- In$_{2}$CaTe$_{4}$ (No. 97): PET-OMat-S (machine-learned potential) volume 35.0 Å^3/atom
- Sn$_{2}$CoCu$_{4}$Ag (No. 25): PET-OMat-S (machine-learned potential) volume 15.0 Å^3/atom